amorphous SiO₂ with 4.1×10¹⁴ OH/cm², bis(ethylcyclopentadienyl)ruthenium adsorbed on a full inhibitor layer of 1,2,4-triazole (bound by triazole + OH* → C2H2N3* + H2O; 3.4 per nm²), supercell area of 1.45 nm² by rev-vdW-DF2//r2SCAN+rVV10 (remark: not checked against measurements; one patch of a glass that a learned potential made; the slab has a lower form) => molecular adsorption energy (negative if bound) -0.71 eV
amorphous InGaZnO4 of low density (5.53 g/cm³), In atom (bonded to 5 O; to 6 O without the defect; 2.64 Å from the defect) at an O vacancy (charge +2; the missing O was bonded to 3 In and 1 Ga; nearest metals Ga at 2.1 Å, In at 2.3 Å, In at 2.6 Å, In at 2.6 Å and Ga at 3.3 Å) by HSE06 on r2SCAN geometries (remark: such values missed their lab check, which had only other elements; a learned potential made the glass; includes a lasting rearrangement of the glass) => quadrupole coupling constant C_Q of ¹¹⁵In 454 MHz